First-principles data

When MgZn2O3 [#36] is calculated with r²SCAN, the D_calc is 4.76 g/cm3 and the crystal binding energy relative to isolated atoms is 4.24 eV per atom. When LiBa4MnWTeO12 [R3m] is calculated with r²SCAN+U, the D_calc is 6.62 g/cm3 and the formation energy ΔEcp relative to the most competing phases is 24 meV/atom. We ran r²SCAN on LiZnGaN2 [P63mc] and found that its D_calc is 5.18 g/cm3, its formation energy ΔEcp relative to the most competing phases is 78 meV/atom and its crystal binding energy relative to isolated atoms is 3.51 eV per atom. We ran r²SCAN+U on YCrNbO6 [Pc] and found that its D_calc is 5.41 g/cm3, its formation energy ΔEcp relative to the most competing phases is 39 meV/atom and its total DOS at the Fermi energy is 0.11 per eV per atom.